Simulation summary

| formula | space group | case | functional | remark | result |
|---|---|---|---|---|---|
| an isolated pair of neutral Ca and Os atoms | - | lowest electronic state found, head-on collision, by centre-of-mass energy | scalar-relativistic r2SCAN | not checked against measurements; lacks spin-orbit coupling, which matters here | distance of closest approach r_0 at E = 1 eV 1.755 Å; distance of closest approach r_0 at E = 3 eV 1.666 Å; distance of closest approach r_0 at E = 10 eV 1.498 Å; distance of closest approach r_0 at E = 30 eV 1.304 Å; distance of closest approach r_0 at E = 100 eV 1.062 Å |
| surface reaction CH3N(C)CH2CH2N(C)CH3_ads → CH3N(C)CH2CH2N(C)CH2_ads + H_ads on CoAl(110), Al/Co termination | - | - | r2SCAN+rVV10//rev-vdW-DF2 | not checked against measurements; the slab's lower magnetic state isn't used | energy of reaction with all species adsorbed separately 0.30 eV |
| P atom adsorbed on the Si-terminated CoSi2(111) surface | - | - | rev-vdW-DF2 | - | minimum adsorbate–surface P–Co distance 2.29 Å; minimum adsorbate–surface P–Si distance 2.43 Å |
| Zn/Mo co-substituted wurtzite AlN with cation-site fractions of 6.25% Zn and 2.08% Mo | - | σ = 0, single SQS configuration, Al44Zn3MoN48 | r2SCAN+rVV10 | - | effective CN of N 3.9; mean N bond length 1.894 Å |
| gas-phase EI fragmentation pathway PtOBr2 + e⁻ → PtBr2 + O⁺ + 2e⁻ | - | - | PBE0-D3(BJ)//ωB97X-D3(BJ) | not checked against measurements; a ground state's spin is unsure | reaction threshold energy from thermochemistry at 0 K 16.39 eV |
| clean (0001) surface of ruthenium | - | reaction HfCl4 → HfCl3* + Cl* at a full inhibitor layer of butylamine (bound by BuNH2 → C4H10N* + ½ H2; 2.5 per nm²), 10 Pa gas pressure, 1.57 nm² cell | transition-state theory on optB88-vdW//r2SCAN+rVV10 | not checked against measurements; the inhibitors move aside, over an unknown barrier; with estimated vibrations | log10(net TOF / s⁻¹) at 150 °C, without competing reactions 4.2; log10(net TOF / s⁻¹) at 250 °C, without competing reactions 3.2; log10(net TOF / s⁻¹) at 350 °C, without competing reactions 0.6 |
| the aqueous cleavage of the W-O bond of WO2(OH)-OWO2OH (a cluster model of WO3) by H2SO4 | - | 3 further explicit waters, etchant at 1 mol/L, its parts already together, a path on which the metal first binds the new group | PBE0-D3(BJ)/SMD//B3LYP-D4 | this method missed its lab check; includes the metal's uptake of water; the metal may hold too few waters; forms with a further bridge, which can be much lower, were left out | relative Gibbs energy of the post-reaction complex (25 °C, separated reactants as zero) 2.2 kJ mol⁻¹ |
| clean molybdenum (110) surface | - | reaction HfCl4 → HfCl3* + Cl* (dissociative adsorption), 1.12 nm² slab cell | r2SCAN+rVV10 | - | zero-point energy correction to the activation energy from the adsorbed state 0.00 eV; ZPE correction to the apparent activation barrier, measured from the separated reactants 0.01 eV; zero-point vibrational contribution to ΔE_ads in the pre-reaction state 0.02 eV; ZPE correction to the reaction energy, separated reactants → product 0.01 eV |
| β-silicon nitride | - | hafnium incorporated on the silicon sublattice (HfSi) | r2SCAN with HSE06 band edges | a further charge may be stable | highest stable charge q 0.00 e |
| Ti_Hf defect near the interface between amorphous HfO2 and the amorphous SiO2 beneath it | - | 7-coordinated site (all O) in amorphous HfO2, 0.4 Å away from interface 2 | HSE06 | one site in one model; includes a wider rearrangement of the stack; not converged with the cell's size; this method missed its lab check | effective correlation energy U_eff at charge state -2 -0.02 eV; effective correlation energy U_eff at charge state -3 0.54 eV |
| gas-phase electron-impact dissociative ionization e + NbF2Cl2 → NbFCl2⁺ + F + 2e | - | - | ωB97M-V//ωB97X-D3(BJ) | not checked against measurements | reaction threshold energy from thermochemistry at 0 K 13.81 eV |
| bare Cu(111) | - | - | r2SCAN+rVV10 | - | work function φ 4.93 eV |
| otherwise H-covered Ge(001) with a (2×1) reconstruction | - | reaction CH3* + H* → CH4(g) (recombinative desorption) at the two atoms of one dimer (Ge-CH3 and Ge-H), 2.56 nm² slab cell | r2SCAN+rVV10 | - | d(C–H) at the TS (bond formed) 1.49 Å; transition-state interatomic distance of the Ge–C bond broken in the reaction 2.20 Å; transition-state interatomic distance of the Ge–H bond broken in the reaction 1.92 Å; lower limit of the transition-state imaginary frequency 1312 cm⁻¹ |
| 4H-SiC | P63mc | vacancy of C, on the quasi-cubic site of C, net spin 1 μB at charge -1 and 0 μB at charge -2 | DD-r2SCAN | one charge is never the lowest (negative U); this level is far from its measurements; such barriers missed their lab check, and real ones can be far lower | classical thermal barrier for electron capture from the 1D configuration-coordinate model, starting charge state -1 0.01 eV; Marcus barrier height for electron trapping at the defect with charge -1 0.00 eV; Marcus barrier height for hole trapping at the defect with charge -2 1.76 eV |
| CaLi2 | No. 227 | r2SCAN-optimized geometry | HSE06 + Boltzmann transport with a constant mean free path | the same calculation in r2SCAN missed its lab check | n_H(295 K) from the magnitude of the mean Hall coefficient 4.46 ×10²² cm⁻³; Hall mobility μ_H at 295 K per nanometer of mean free path 1.29 cm²/(V s) |
| amorphous indium gallium zinc oxide with an atomic ratio of In:Ga:Zn = 3:1:1 | - | In atom (bonded to 6 O; 3.94 Å from the defect) at interstitial H (charge +1; as a hydroxyl; nearest metals Zn at 2.4 Å, Zn at 2.4 Å, In at 2.6 Å, Zn at 2.8 Å and Zn at 2.9 Å) | LAK on r2SCAN geometries | such values missed their lab check, which had only other elements; a learned potential made the glass | quadrupole coupling constant C_Q of ¹¹⁵In 179 MHz |